Calculated properties

Ta (space group Im-3m), in biaxial tension in (110), equal strains in the plane, free along its normal by r2SCAN (remark: past the first instability in r2SCAN) → strain energy (at 8% biaxial strain) 135.9 meV/atom, strain energy (at 10% biaxial strain) 198.1 meV/atom, strain energy (at 12% biaxial strain) 266.0 meV/atom, strain energy (at 14% biaxial strain) 334.3 meV/atom